First-principles data

Q: What does DFT (PBEsol) give for FeCoB (Ima2)?
A: The magnetic moment is 1.0 μ_B/atom.

Task: estimate the DFT (r2SCAN) result for monoclinic ordered Sb2Se0.5Te2.5 (No. 8).
Answer: cell length a 21.27 Å, cell parameter along the b axis 4.261 Å, lattice constant c 7.380 Å and β (conventional cell) 96.85 deg

Q: What does MACE-MPA-0 (machine-learned potential) give for BaSrRuO4 (I4mm)?
A: The cell volume per atom is 15 Å³ per atom.

Task: estimate the r2SCAN+D3(BJ)-ATM result for niobium on the tungsten site (Nb_W) in a sheet of WSeTe (1 in every 12 substituted) (remark: doubtful: it includes the strain energy of another functional's geometry).
Answer: substitution energy -1.1 eV

Q: What does vdW-DF-cx give for monoclinic Si6GeCSn4 (No. 5)?
A: The density of electronic states g(E) within roughly 0.4 eV on either side of the Fermi level is 0.108 states/eV per atom.

Q: What does MACE-MPA-0 (machine-learned potential) give for orthorhombic ordered Ta0.5Nb1.5Se8I (No. 23)?
A: The formation energy is -0.6 eV atom⁻¹.

Q: What does PET-MAD-S 1.6 (machine-learned potential) give for a neutral silicon-site vacancy (V_Si) (next to 3 Si and 1 Sn) in trigonal Si3Ge2Sn (No. 156) (24-atom simulation cell, with respect to the elemental phases)?
A: The ΔEf is 1.8 eV.

Q: What does HSE06@PBE give for the (110) zinc-blende Si0.5Ge0.5 surface (7.8-Å-thick slab passivated with hydrogen)?
A: The calculated minimum vertical band gap is 1.852 eV.

Q: What does DFT (r2SCAN) give for a (010) slab of HfO2 (about 8 Å thick, with tungsten in place of the outermost hafnium)?
A: The electron affinity χ is 3.7 eV.

Task: estimate the DFT (r2SCAN) result for baddeleyite-type TaNO (remark: doubtful: it includes the strain energy of another functional's geometry).
Answer: formation energy -2.2 eV atom⁻¹

Q: What does PET-OMat-S (machine-learned potential) give for tetragonal SnSi4C3Ge2 (No. 119)?
A: The elastic tensor component C44 is 96.70 GPa, the isotropic Poisson ratio (VRH) is 0.256, the empirical Vickers hardness estimate is 10.00 GPa, the polycrystalline longitudinal sound velocity is 6.777 km s⁻¹, the isotropic aggregate VS is 3.879 km s⁻¹ and the elastic Debye temperature θD is 514.0 K.

Q: What does MS2 give for a neutral silicon-site vacancy (V_Si) (site 9 of 11) in monoclinic GeSi11 (No. 8) (36-atom simulation cell) (remark: doubtful)?
A: The total spin magnetic moment of the cell is 0.222 μB and the largest atomic spin magnetic moment is 0.138 μB.